Calculated properties

Task: estimate the harmonic transition-state theory on r2SCAN+rVV10//rev-vdW-DF2 result for the reaction SiH4* + Br* → SiH3* + HBr* on Si-terminated Mo5Si3(110) (remark: the same calculation in rev-vdW-DF2 missed its lab check on barriers).
Answer: log10 of the forward rate constant in s⁻¹ (200 °C, per site at unit coverages) -6.8, log10 of the forward rate constant in s⁻¹ (300 °C, per site at unit coverages) -3.2, log10 of the forward rate constant in s⁻¹ (400 °C, per site at unit coverages) -0.7 and log10 of the backward rate constant in s⁻¹ (300 °C, per site at unit coverages) 7.9

Q: What does HSE06 give for a complex of a beryllium-for-gallium substitution and a beryllium-for-gallium substitution in β-gallium sesquioxide (C2/m, monoclinic) (charge -1, spin 1/2, on the Ga site with 4 O at a mean 1.84 Å and the Ga site with 4 O at a mean 1.84 Å, about Cs symmetry, nucleus: O with 1 Be at 1.64 Å and 2 Ga at 1.90 to 1.93 Å, 2.7 Å from the atom with the most spin, mean of 2 alike)?
A: The isotropic ¹⁷O hyperfine coupling a is -2.49 MHz, the axial ¹⁷O hyperfine coupling b (A∥ = a + 2b) is -3.96 MHz, the quadrupole coupling eQVzz/h of ¹⁷O is 4.84 MHz, the field-gradient asymmetry η is 0.13, the net spin on the atom (in its Voronoi cell) is 0.021 electrons and the net p spin on the atom (in its PAW sphere) is 0.018 electrons.

Q: What does r2SCAN+rVV10 on r2SCAN geometries give for Ni interstitial in a-WO3 (mean over cells' lowest sites) (remark: not checked against measurements; a learned potential made the glass; charge or spin leaves the guest in some cells)?
A: The transition level above valence band (+3/+2) is 0.61 eV.

Task: estimate the r2SCAN+rVV10 result for an isolated Zn adatom on the clean (010) surface of NiSi (space group Pnma, shortest axis b) (remark: this method missed its lab check on barriers; probably depends on the cell's size; the thin slab distorts; the surface is metastable, as it has a lower form).
Answer: hopping diffusion barrier in the easiest direction 0.312 eV and hopping diffusion barrier in the second easiest direction 1.072 eV

Q: What does r2SCAN+rVV10 give for the band of the symmetric Mo-Si stretch of SiH bonded to four Mo (one mode per cell) at the reacting site after the step SiH2* → SiH* + H* (earlier: SiH4 dissociates at its bond to H, then the fragment gives H to the face) on uncovered (110) face of molybdenum (1.1 nm² cell) (remark: not checked against measurements; the product may have lower forms)?
A: The infrared intensity (per cell, field normal to the surface) is 0.7 km/mol.

Task: estimate the RPBE//rev-vdW-DF2 result for the reaction Ru(CO)4* → Ru(CO)3* + CO* on Ru/Si-terminated CsCl-type RuSi(110) precovered with 5.1 Cl per nm² (0.97 nm² cell) (remark: the barrier may be too high, as the path starts above the reactants' lowest state; the saddle has no imaginary mode on a rigid slab; the layer rearranges into a higher form than its reference, and a lower one may exist).
Answer: energy of the transition state relative to the gas-phase reactant -0.35 eV

Task: estimate the r2SCAN on r2SCAN+rVV10 geometries result for a T-phase (P42/nmc) ZrO2 (101) film with 6 layers of metal ions and vacuum on both sides (indexed on a 3.6 × 3.6 × 5.2 Å cell, with 2 H2O taken up on each face, doped with 1 Ge for Zr per 45 Å² cell, dopants in the middle layers) (remark: not checked against measurements).
Answer: solution energy (taking up rutile GeO2 and giving off monoclinic ZrO2) 0.379 eV per Ge

Task: estimate the rev-vdW-DF2 result for SiH3CH3 on Si-terminated tetragonal MoSi2(112) with 4.0 N(CH3)2 nm⁻² preadsorbed (1.24 nm² cell).
Answer: net Bader charge on the adsorbate 0.00 e, work function change on adsorption -0.08 eV and highest harmonic wavenumber of the adsorbate 3026 cm-1

Q: What does LDA + Landauer transport give for fcc Cu Σ27 (115)[1-10] STGB with Co (substituting for Cu, 1.0 solute atoms per nm²) (remark: the same calculation in r2SCAN missed its lab check on pure metals' clean boundaries; may depend on the cell's size; the solute hardly binds there; the solute's site lies off the boundary plane; what a magnetic solute adds depends strongly on the functional; may not be converged; the boundary changed form in its last relaxation)?
A: The specific resistance added to the clean boundary's is 0.086 fΩ m², the specific resistance is 0.204 fΩ m², the mean electron reflection probability is 18.8 % and the Landauer conductance per area is 0.9204 ×10¹⁵ S/m².

Task: estimate the ωB97M-V/C-PCM//B3LYP-D4 result for the wet-etch step in which H3PO4 in water breaks the Ga-Sb bond of the GaSb cluster model GaCl2(H2O)-SbH2 (3 further explicit waters, etchant at 1 mol/L, a path on which the metal first binds the new group) (remark: this method missed its lab check; includes the metal's uptake of water; the metal may hold too few waters).
Answer: Gibbs energy of the reactant complex relative to the separated reactants (25 °C) 7.8 kJ/mol, Gibbs energy of the first transition state relative to the separated reactants (Ga-O forms, Ga-O breaks and 2 H transfers, 25 °C) 35.6 kJ/mol, Gibbs energy of the first intermediate relative to the separated reactants (with the bond whole and a new group other than water on the metal, 25 °C) -19.3 kJ/mol, Gibbs energy of the second transition state relative to the separated reactants (2 H transfers, 25 °C) 84.6 kJ/mol, Gibbs energy of the second intermediate relative to the separated reactants (with the bond whole and a new group other than water on the metal, 25 °C) 46.7 kJ/mol and Gibbs energy of the third transition state relative to the separated reactants (Ga-O forms and Ga-Sb breaks, 25 °C) 54.3 kJ/mol

Q: What does r2SCAN with half a core hole give for an O atom (of a hydroxyl; neighbours Ga at 1.90 Å (which has 4 O), Ga at 2.05 Å (5 O); H at 0.984 Å; 0.98 Å from the defect) at interstitial H (charge +1; as a hydroxyl; nearest metals Ga at 2.4 Å, Ga at 2.4 Å, Ga at 2.8 Å, Zn at 3.0 Å and Ga at 3.1 Å) in amorphous In-Ga-Zn oxide (In:Ga:Zn = 1:4:1) (1 eV broadening, energy scale calibrated to ZnO's measured peak) (remark: not checked against measurements; a learned potential made the glass)?
A: The peak cross-section of the O K-edge absorption (the only peak) is 1.57 Mb.

Q: What does HSE06 ΔSCF on r2SCAN geometries give for an In atom (neighbours O at 2.11, 2.11, 2.16, 2.20, 2.31 and 2.55 Å; nearest metal Zn at 3.01 Å) in amorphous In-Zn oxide (In:Zn = 1:3) (defect-free, quenched sample 7) (remark: not checked against measurements; a learned potential made the glass)?
A: The core-level In 3d binding-energy shift (relative to its element's mean in the defect-free film) is 0.44 eV.

Q: What does r2SCAN ΔSCF give for a complex of an indium-for-cadmium substitution and an arsenic-for-tellurium substitution in zinc blende cadmium(II) telluride (charge 0, atom: As with 1 In at 2.59 Å and 3 Cd at 2.62 to 2.63 Å, part of the defect) (remark: such values missed their lab check)?
A: The core-level As 3d binding-energy shift (relative to As on Te's site at charge -1) is 0.66 eV, the initial-state part of the As 3d shift (relative to As on Te's site at charge -1) is 0.67 eV and the final-state (screening) part of the As 3d shift (relative to As on Te's site at charge -1) is -0.01 eV.

Q: What does r²SCAN give for an O atom (bonded to 4 In; 3.50 Å from the defect) at interstitial H (charge -1; as H on metal; nearest metals Zn at 1.7 Å, In at 1.9 Å, Zn at 2.8 Å, Zn at 3.0 Å and Zn at 3.4 Å) in amorphous InZnO_x (In/Zn = 2/1) (remark: such values missed their lab check; a learned potential made the glass; usually not the lowest form at this charge; includes a lasting rearrangement of the glass)?
A: The quadrupole coupling C_Q of ¹⁷O is -2.60 MHz and the field-gradient asymmetry η is 0.34.

Q: What does rev-vdW-DF2 give for adsorbed SiHI2 on CoSi(100) (mixed Co/Si termination, PF3 precoverage 4.3 nm⁻²) (1.17 nm² cell)?
A: The shortest bond from adsorbate Si to surface Co is 2.23 Å, the shortest bond from adsorbate I to surface Si is 2.87 Å, the longest I-Si bond length within the adsorbate is 2.65 Å and the Si-H bond length within the adsorbate is 1.49 Å.

Q: What does r²SCAN give for an O atom (bonded to 2 In, 1 Ga and 1 Zn; to 3 In and 1 Ga without the defect; 1.87 Å from the defect) at an O vacancy (charge 0; the missing O was bonded to 2 In, 1 Ga and 1 Zn; nearest metals Ga at 2.2 Å, Zn at 2.2 Å, In at 2.3 Å, In at 2.6 Å and In at 3.0 Å) in amorphous In-Ga-Zn oxide (In:Ga:Zn = 2:1:1) (remark: not checked against measurements; a learned potential made the glass; includes a lasting rearrangement of the glass; with the core hole its sign may differ)?
A: The initial-state O 1s binding-energy shift (relative to its element's mean in the defect-free film) is 0.89 eV and the initial-state O 1s binding-energy shift (relative to the same atom without the defect) is 0.51 eV.

Q: What does RPBE//rev-vdW-DF2 give for the reaction Ru(chd)(CO)3* → Ru(cyclo[CH2CHCHCHCHCH])(CO)3* + H* on Al/Ru-terminated RuAl(110) (chd: 1,3-cyclohexadiene) (remark: the barrier may be far too high, as the path may not begin at the reactant's lowest pose)?
A: The activation barrier from the adsorbed reactant is 1.73 eV and the energy of the transition state relative to the gas-phase reactant is 0.39 eV.

Task: estimate the RPBE//rev-vdW-DF2 result for the reaction Ir(EtCp)(cod)* → Ir(EtCp)* + cod* on Ir(211) precovered with 1.1 (EtCp) per nm² (1.82 nm² cell, cod: 1,5-cyclooctadiene) (remark: the layer rearranges into a higher form than its reference, and a lower one may exist; close to its periodic image, so may depend on the cell's size; the search may have missed a lower arrangement of the layer; only an estimate, as no saddle converged).
Answer: energy of the transition state relative to the gas-phase reactant 0.75 eV

Q: What does LAK with a full core hole on r2SCAN geometries give for the O atom (of those within 4 Å) whose 1s level changes most at an O vacancy (charge +2) in amorphous In-Ga oxide (In:Ga = 1:1) (remark: such values missed their lab check; a learned potential made the glass; some sites aren't minima in HSE06; some sites include a lasting rearrangement of the glass)?
A: The onset of the O K-edge absorption (where the cross-section reaches 0.25 Mb, with 1 eV broadening, calibrated to ZnO's measured peak, mean over 38 sites) is 531.80 eV, the onset of the O K-edge absorption (where the cross-section reaches 0.25 Mb, with 1 eV broadening, calibrated to ZnO's measured peak, lowest of 38 sites) is 530.22 eV, the onset of the O K-edge absorption (where the cross-section reaches 0.25 Mb, with 1 eV broadening, calibrated to ZnO's measured peak, highest of 38 sites) is 532.95 eV, the scatter (1σ) of the onset of the O K-edge absorption (over 38 sites) is 0.58 eV, the onset of the O K-edge absorption (where the cross-section reaches 0.25 Mb, with 1 eV broadening, calibrated to ZnO's measured peak, mean over the 10 sites where it's bonded to 2 In and 1 Ga) is 531.42 eV and the onset of the O K-edge absorption (where the cross-section reaches 0.25 Mb, with 1 eV broadening, calibrated to ZnO's measured peak, mean over the 3 sites where it's bonded to 2 In and 2 Ga) is 532.44 eV.

Task: estimate the PBEsol result for the band of the symmetric C-H stretch of CH3 bonded to Ga (2 modes per cell) at the reacting site after the step O-SiMe3* + GaMe3 → O-GaMe2* + SiMe4 (earlier: SiMe3(NMe2) binds at O-H and loses NMe2 as HNMe2) on (101) surface of α-cristobalite SiO2 with 4.9 Q³ silanols/nm² (1.6 nm² cell) (remark: not checked against measurements; the product may have lower forms; rough, from few k-points).
Answer: infrared intensity (per cell, summed over both in-plane directions) 5.1 km/mol

Task: estimate the RPBE//rev-vdW-DF2 result for the reaction Ni(cyclo[C(CHCH3)CHCHCHCH])* → Ni* + cyclo[C(CHCH3)CHCHCHCH]* on Ni-terminated δ-Ni2Si(100) (axes b < a < c) precovered with 15.3 Si per nm² (1.05 nm² cell) (remark: this method puts whole depositions too far uphill).
Answer: reaction energy (each species adsorbed separately) 0.05 eV

Q: What does r2SCAN+rVV10 give for one N2 molecule on free-standing monolayer h-BN with a triangular 16-atom hole (ten B and six N) whose 12 rim atoms are replaced by O (the relaxed defect's two sides differ, and one is called the upper) (remark: r2SCAN+rVV10 missed its lab check on the few such cases measured)?
A: The adsorption energy (in its physisorption well on the way in from above, negative if bound) is -0.116 eV.

Task: estimate the transition-state theory on HSE06-D3(BJ)//r2SCAN+rVV10 result for the reaction PH2* → PH* + H* (decomposition of an adsorbed fragment; the group's H moves to a surface C atom that is bonded to its site) at two bonded surface atoms (C-PH2 and bare C) on otherwise hydrogen-terminated diamond (110) (1.07 nm² cell) (remark: r2SCAN+rVV10 missed its lab check on barriers).
Answer: log10 of the rate constant of crossing the barrier in s⁻¹ (700 °C) 9.4, log10 of the rate constant of crossing the barrier in s⁻¹ (900 °C) 10.0 and log10 of the rate constant of crossing the barrier in s⁻¹ (1100 °C) 10.5

Task: estimate the HSE06 result for carbon in an interstitial position in monoclinic zirconium(IV) oxide (P2_1/c, monoclinic) (net spin 0 μB at charge +4 and 1 μB at charge +3, in a metastable form at charge +3) (remark: one charge is never the lowest (negative U); such barriers missed their lab check, and real ones can be far lower).
Answer: Marcus capture barrier (electron capture at charge +4) 0.01 eV

Q: What does HSE06 give for In_Si point defect close to the interface of amorphous SiO2 on amorphous InGaZnO4 (0.9 Å into the amorphous SiO2 from interface 2, at a site bonded to 4 O, Fermi level at the VBM of amorphous InGaZnO4, against tetragonal In and Si) (remark: one site in one model; includes a wider rearrangement of the stack; a hybrid's energy for a metal is a doubtful reference; not checked against measurements)?
A: The formation energy (charge 0) is 5.91 eV and the formation energy (charge -1) is 6.71 eV.

Q: What does HSE06 on r2SCAN+rVV10 geometries give for Hf0.5Zr0.5O2 (polar orthorhombic, No. 29) doped with Mg and Nb on 6.25% and 12.5% of the cation sites respectively (stress-free, one quasi-random Hf13Zr13Nb4Mg2O64 cell, uniform polarization reversal with the polar and spacer layers swapping roles)?
A: The calculated band gap (at the transition state) is 4.17 eV.

Task: estimate the r²SCAN result for S at the Σ3 (112)[1-10] symmetric tilt grain boundary in bcc W (most stable interstitial site, one solute atom per 0.74 nm²) (remark: this method missed its lab check).
Answer: segregation energy from a substitutional site in bulk W (negative if bound) 0.39 eV

Q: What does HSE06 give for an O vacancy near the interface of orthorhombic HfO2(100) on amorphous Al2O3 (0.8 Å into the orthorhombic HfO2 from interface 1, at a site bonded to 1 Al + 2 Hf) (remark: one site in one model; this method missed its lab check)?
A: The transition level above valence band of orthorhombic HfO2 (-1/-2) is 5.58 eV, the transition level below conduction band of orthorhombic HfO2 (-1/-2) is 0.45 eV, the transition level above valence band of amorphous Al2O3 (-1/-2) is 5.25 eV and the transition level below conduction band of amorphous Al2O3 (-1/-2) is 0.19 eV.

Task: estimate the rev-vdW-DF2 result for the band of the rock of NH2 bonded to Si (mixed with the motion of the slab's own bonds; 7 modes per cell) at the reacting site before the step N-H* + MoF6 → N-MoF5* + HF on β-Si3N4(0001) with 6.0 NH2 and 6.0 NH per nm² (1.5 nm² cell) (remark: such values missed their lab check in r2SCAN+rVV10; other bonds also changed, which the equation doesn't show).
Answer: harmonic wavenumber (intensity-weighted mean) 864 cm-1

Q: What does PBEsol on HSE06 geometries give for a complex of a germanium-for-silicon substitution and a boron-for-carbon substitution in 4H-carborundum (P6_3mc, hexagonal) (4H polytype, charge 0, spin 1/2, on the hexagonal site of Si and the quasi-cubic site of C, about C1 symmetry)?
A: The net spin on all the B atoms is 0.23 electrons, the net spin on all the C atoms is 0.58 electrons, the net spin on all the Ge atoms is 0.05 electrons and the net spin on all the Si atoms is 0.14 electrons.

Q: What does r2SCAN+rVV10 on rev-vdW-DF2 geometries give for an ordered monolayer of the alcohol C12H26O (R-OH → RO* + ½ H2, R = dodecyl) on bare Ta(110) (5.21 molecules per nm², 2 per cell) (remark: not checked against measurements)?
A: The reaction energy per molecule (from the uncoated surface and the gas, negative if favourable) is -3.24 eV and the work function of the uncoated surface is 5.00 eV.

Task: estimate the RPBE//rev-vdW-DF2 result for Al(C2H5)F2 adsorbed on the (100) facet of NiAl with Al as the terminating layer (remark: the same calculation in rev-vdW-DF2 missed its lab check on binding energies).
Answer: harmonic free energy of adsorption at 10 Pa (200 °C) -0.46 eV, harmonic free energy of adsorption at 10 Pa (300 °C) -0.19 eV and harmonic free energy of adsorption at 10 Pa (400 °C) 0.08 eV